Simulation summary

formula; space group; functional; result
double perovskite Ba2YSbO6; Fm-3m; SCAN+rVV10; heat of formation -3.08 eV per atom
KLaHfTiO6; No. 216; DFT-PBEsol; volume per atom 12.7 Å³ per atom
Ag2TiS3; No. 9; DFT-HSE06; computed lowest direct bandgap 2.083 eV
Ca2ZnTe3; No. 71; DFT-PBEsol; "polycrystalline shear wave velocity 1.568 km s⁻¹; elastic-constant Debye temperature TD 172.1 K"